Q: What does PBEsol + Boltzmann transport with a constant relaxation time give for spinel CuRh2S4 in Fd-3m (r2SCAN structure) (remark: the same calculation in r2SCAN missed its lab check on Hall coefficients for a constant mean free path; the mean Hall coefficient's sign depends on the scattering that is assumed)?
A: The ordinary R$_H$ (295 K, B → 0) is -1.24 ×10⁻¹⁰ m³/C.

Task: estimate the LAK + Boltzmann transport with a constant mean free path result for orthorhombic ZrNbP in Pnma, #62 (DFT-r2SCAN optimised structure, b$_0$ < a$_0$ < c$_0$) (remark: the same calculation in r2SCAN missed its lab check).
Answer: ordinary low-field Hall coefficient R$_H$ for B ∥ a at 295 K (negative for electrons) -3.64 ×10⁻¹⁰ m³/C, 295 K ordinary Hall coeff. (low field, B along b, − for electrons, + for holes) -1.81 ×10⁻¹⁰ m³/C, normal Hall coefficient at 295 K in a weak magnetic field parallel to c (negative for n-type conduction) -6.82 ×10⁻¹⁰ m³/C and ordinary R$_H$ at 295 K (low-field limit, directional average, negative if electron-like) -4.09 ×10⁻¹⁰ m³/C

Q: What does r2SCAN + Boltzmann transport with electron-phonon scattering give for L12 ScIr$_3$ (remark: this method missed its lab check on Hall coefficients for a constant mean free path)?
A: The ordinary R$_H$ (295 K, B → 0) is 1.46 ×10⁻¹⁰ m³/C and the Hall mobility limited by electron-phonon scattering at T = 295 K is 6.8 cm²/(V s).

Task: estimate the PBEsol + Boltzmann transport with a constant relaxation time result for LaMo6S8 in R-3 (r2SCAN structure) (remark: the same calculation in r2SCAN missed its lab check on Hall coefficients for a constant mean free path; so anisotropic that a polycrystal's value can lie far from the mean).
Answer: ordinary low-field Hall coefficient R$_H$ for B ∥ a at 295 K (negative for electrons) 9.67 ×10⁻¹⁰ m³/C, normal Hall coefficient at 295 K in a weak magnetic field parallel to c (negative for n-type conduction) 53.0 ×10⁻¹⁰ m³/C and ordinary R$_H$ at 295 K (low-field limit, directional average, negative if electron-like) 24.1 ×10⁻¹⁰ m³/C

Q: What does HSE06 + Boltzmann transport with a constant mean free path give for cubic Ca$_3$Ir$_4$Si$_4$ in I-43m, #217 (cell and coordinates from the r²SCAN meta-GGA) (remark: the same calculation in r2SCAN missed its lab check)?
A: The ordinary R$_H$ (295 K, B → 0) is 0.207 ×10⁻¹⁰ m³/C.

Task: estimate the r2SCAN + SOC + Boltzmann transport with a constant mean free path result for hexagonal Lu$_3$NiGa$_5$ in P-62m, #189 (cell and coordinates from the r²SCAN meta-GGA) (remark: the same calculation in r2SCAN missed its lab check; the mean Hall coefficient's sign depends on the scattering that is assumed).
Answer: ordinary low-field Hall coefficient R$_H$ for B ∥ a at 295 K (negative for electrons) 0.113 ×10⁻¹⁰ m³/C, normal Hall coefficient at 295 K in a weak magnetic field parallel to c (negative for n-type conduction) -5.06 ×10⁻¹⁰ m³/C and ordinary R$_H$ at 295 K (low-field limit, directional average, negative if electron-like) -1.61 ×10⁻¹⁰ m³/C

Task: estimate the HSE06 + Boltzmann transport with a constant mean free path result for Lu3Ni2Ge3 in Cmcm (r2SCAN structure, axes a < b < c) (remark: the same calculation in r2SCAN missed its lab check; so anisotropic that a polycrystal's value can lie far from the mean).
Answer: ordinary low-field Hall coefficient R$_H$ for B ∥ a at 295 K (negative for electrons) -4.49 ×10⁻¹⁰ m³/C, 295 K ordinary Hall coeff. (low field, B along b, − for electrons, + for holes) 11.1 ×10⁻¹⁰ m³/C, normal Hall coefficient at 295 K in a weak magnetic field parallel to c (negative for n-type conduction) 9.51 ×10⁻¹⁰ m³/C and ordinary R$_H$ at 295 K (low-field limit, directional average, negative if electron-like) 5.36 ×10⁻¹⁰ m³/C

Q: What does LAK + Boltzmann transport with a constant mean free path give for hexagonal KNi$_2$In$_9$ in P6/mmm, #191 (cell and coordinates from the r²SCAN meta-GGA) (remark: the same calculation in r2SCAN missed its lab check; a component's sign depends on the scattering that is assumed)?
A: The ordinary low-field Hall coefficient R$_H$ for B ∥ a at 295 K (negative for electrons) is 0.311 ×10⁻¹⁰ m³/C, the normal Hall coefficient at 295 K in a weak magnetic field parallel to c (negative for n-type conduction) is -2.90 ×10⁻¹⁰ m³/C and the ordinary R$_H$ at 295 K (low-field limit, directional average, negative if electron-like) is -0.758 ×10⁻¹⁰ m³/C.

Task: estimate the HSE06 + Boltzmann transport with a constant mean free path result for monoclinic La$_7$Os$_4$C$_9$ in C2/m, #12 (crystal structure from r²SCAN, cell edges b, c, a in order of increasing length) (remark: the same calculation in r2SCAN missed its lab check).
Answer: ordinary R$_H$ at 295 K (low-field limit, directional average, negative if electron-like) 8.93 ×10⁻¹⁰ m³/C

Task: estimate the r2SCAN + SOC + Boltzmann transport with a constant relaxation time result for tetragonal Sc$_3$MgRu$_2$ in P4/mmm, #123 (cell and coordinates from the r²SCAN meta-GGA) (remark: the same calculation in r2SCAN missed its lab check on Hall coefficients for a constant mean free path).
Answer: ordinary low-field Hall coefficient R$_H$ for B ∥ a at 295 K (negative for electrons) 2.58 ×10⁻¹⁰ m³/C, normal Hall coefficient at 295 K in a weak magnetic field parallel to c (negative for n-type conduction) -0.070 ×10⁻¹⁰ m³/C and ordinary R$_H$ at 295 K (low-field limit, directional average, negative if electron-like) 1.70 ×10⁻¹⁰ m³/C

Q: What does r2SCAN + SOC + Boltzmann transport with a constant relaxation time give for orthorhombic Sc$_6$Pb$_5$ in Ibam, #72 (r²SCAN geometry, c < a < b setting) (remark: the same calculation in r2SCAN missed its lab check on Hall coefficients for a constant mean free path; a component's sign depends on the scattering that is assumed)?
A: The ordinary low-field Hall coefficient R$_H$ for B ∥ a at 295 K (negative for electrons) is 25.8 ×10⁻¹⁰ m³/C, the 295 K ordinary Hall coeff. (low field, B along b, − for electrons, + for holes) is 2.42 ×10⁻¹⁰ m³/C, the normal Hall coefficient at 295 K in a weak magnetic field parallel to c (negative for n-type conduction) is -11.4 ×10⁻¹⁰ m³/C and the ordinary R$_H$ at 295 K (low-field limit, directional average, negative if electron-like) is 5.60 ×10⁻¹⁰ m³/C.

Q: What does LAK + Boltzmann transport with a constant mean free path give for A15 triniobium aluminide (cell and coordinates from the r²SCAN meta-GGA) (remark: the same calculation in r2SCAN missed its lab check; the lattice has imaginary phonons at 295 K in one or more functionals)?
A: The ordinary R$_H$ (295 K, B → 0) is -1.28 ×10⁻¹⁰ m³/C.